Computed values

Crystal, Symmetry, System, Method, Remark, Result
AlGaSc₂N₄, Pm, "neutral Sc on the Al site (Sc_{Al}), calculated in a cell of 32 atoms", hybrid DFT (HSE06), -, calculated maximum bandgap in the neighbourhood of the Fermi energy 3.782 eV; calculated highest occupied to lowest unoccupied eigenvalue gap 3.782 eV
K₂H₂FeOF₅, C2/c, -, WC, -, calculated maximum bandgap in the neighbourhood of the Fermi energy 1.420 eV; calculated highest occupied to lowest unoccupied eigenvalue gap 1.420 eV
Mn₄WTi, F4̄3m, "neutral Ti monovacancy (V_{Ti}), calculated in a cell of 24 atoms", MS-B86bl, -, density of states within about 0.4 eV of the Fermi energy 1.242 states/eV per atom
(100) PtRhW surface, I4mm, t_film = 4.1 Å, DFT (r2SCAN), -, surface formation energy 2.71 J m-2
AlBr₄, P1̄, -, PBEsol+D3, -, calculated maximum bandgap in the neighbourhood of the Fermi energy 2.147 eV; calculated highest occupied to lowest unoccupied eigenvalue gap 2.147 eV
Bi₂FeZr₃Sc₃, P6̄2m, -, PET-OMat-S (machine-learned potential), -, B0 80 GPa
Zn₃Hg₃SeTe₅, Pm, -, N12, -, calculated highest occupied to lowest unoccupied eigenvalue gap 0.000 eV
WMoTi₂Ge₄Si₄, C222, -, vdW-DF3-opt2, -, calculated energy band gap 0.00 eV
Cu3AsS4, P-43m, "Bi substituting for As, 1 in 4", DFT (r2SCAN), -, density of states within about 0.4 eV of the Fermi energy 0.425 states/eV per atom
La₂MgBaO₅, Immm, "neutral O monovacancy (V_{O}) (6-fold site), calculated in a cell of 45 atoms", hybrid DFT (HSE06), -, calculated maximum bandgap in the neighbourhood of the Fermi energy 3.081 eV; total magnetization of the cell 0.000 μB; maximum local spin moment 0.000 μB
AlPSiS, P3m1, "ultrathin sheet, 3-layer slab", rVV10, -, hole eff. mass (directional harmonic avg.) 4.616 mₑ
La6Ir2PtNi, R3, "Pd substituting for Pt, 1 in 4", r2SCAN+SOC, doubtful: it includes the strain energy of another functional's geometry, substitution energy 0.80 eV
Al₆Ag₄Ca, P6̄m2, "Cu dopant on an Ag site (Cu_{Ag}) (9-fold site), substituted fraction x = 1/12", vdW-DF2, -, density of states within about 0.4 eV of the Fermi energy 0.350 states/eV per atom
TlSc₃B, R3̄m, "C dopant on a B site (C_{B}), substituted fraction x = 1/7", r2SCAN+D3(BJ), -, density of states within about 0.4 eV of the Fermi energy 0.768 states/eV per atom
GaAlPSb, Cm, "(010) surface, 4.1 Å film", hybrid DFT (HSE06), -, electron affinity χ 3.53 eV
anatase titanium dioxide, -, "Pd dopant on a Ti site (Pd_{Ti}), 25% Pd-doped", hybrid DFT (HSE06), -, a-axis length 3.816 Å; cell length c 9.381 Å; average distance from the dopant site to its 6 nearest neighbors 1.971 Å; ΔV/V (per-atom volumes) 0.772 %
CuRh₅Sc₂B₂, P4/mbm, "Fe dopant on a Cu site (Fe_{Cu}), substituted fraction x = 1/4", hybrid DFT (HSE06), doubtful: it includes the strain energy of another functional's geometry, substitution energy -0.93 eV
(110) Zr₆N₅ surface, C2/m, t_film = 9.3 Å, HISS, -, work function Φ 3.29 eV
(100) CuCo₂Ti₂ surface, P4/mbm, t_film = 13.3 Å, hybrid DFT (HSE06), -, calculated energy band gap 0.00 eV
Al₇Ni₅Rh₂, P2/m, -, LAK, -, density of states within about 0.4 eV of the Fermi energy 0.433 states/eV per atom
Ga2NP, Pmc21, "(110) surface, 12.1 Å film", HISS, -, calculated energy band gap 2.45 eV
WTa₄C₅, -, "(100) slab, slab thickness ca. 14 Å, Miller indices {211} referred to the underlying cubic lattice", DFT (PBEsol), -, work function Φ 4.33 eV
V2CGe, P63/mmc, "(11-20) surface, 5.9 Å film", hybrid DFT (HSE06), -, work function Φ 4.13 eV
Ru3Rh2CoAl6, C2/m, "Ag substituting for Ru (site 1 of 2), 1 in 6", DFT (r2SCAN), -, substitution energy 1.26 eV